Calculated properties

According to r²SCAN, monoclinic K2NaLa2V3O12 (#15) has a magnetization M of 0.00 μ_B/atom. At the r2SCAN+U level, Ca8VMo7O32 (P-4) (remark: the magnetic order is undecided) shows a magnetization M of 0.02 μ_B/atom. According to r²SCAN, romarchite (SnO) has a magnetization M of 0.00 μ_B/atom. According to r²SCAN, Ti5CN3 (R3) has a magnetization M of 0.00 μ_B/atom. According to HSE06+D3, tetragonal K7AsS2 (#139) has a magnetization M of 0.00 μ_B/atom. According to r²SCAN, tetragonal ZrAgH (#129) has a magnetization M of 0.00 μ_B/atom. At the r²SCAN level, tetragonal ScTi4C5 (#87) shows a magnetization M of 0.00 μ_B/atom. At the r²SCAN level, trigonal Mg3Ga12As14 (#156) shows a magnetization M of 0.00 μ_B/atom. At the HSE level, PdF2 (Pa-3) shows a magnetization M of 0.00 μ_B/atom. At the r²SCAN level, tetragonal Ta49Ni11Si12 (#89) shows a magnetization M of 0.00 μ_B/atom. According to r²SCAN, triclinic Li3CuGa4Si8O24 (#1) has a magnetization M of 0.00 μ_B/atom. According to r²SCAN, hexagonal Ni8Sn4AsTe7 (#186) has a magnetization M of 0.00 μ_B/atom.